Se-doped GaSb (F-43m, 6.25% of Sb sites substituted, 1.1×10²¹ cm⁻³), ordered doping with neutral centers, lattice parameters constrained to undoped r2SCAN+rVV10 values, excluding spin-orbit coupling | LAK on r2SCAN geometries (remark: not checked against measurements; the sampled k-points may miss some valleys) | electron Fermi energy (E_F − E_c) with the donors replaced by host atoms and their electrons compensated by jellium 0.566 eV
single Co adatom at a close-packed step on vicinal Ag(100) | PBEsol (remark: the same calculation in r2SCAN+rVV10 missed its lab check on barriers) | upper-terrace diffusion barrier (hopping) 0.784 eV | activation energy for adatom hopping along the foot of the step 0.503 eV | downhill hopping barrier across the step, from the upper edge 1.032 eV | ΔE_ES for the hopping mechanism, E_TS(descent) − E_TS(terrace) 0.297 eV | energy barrier for an adatom at the upper step edge to descend by exchange with a step-edge atom 0.320 eV | ΔE_ES for the exchange mechanism, E_TS(descent) − E_TS(terrace) -0.415 eV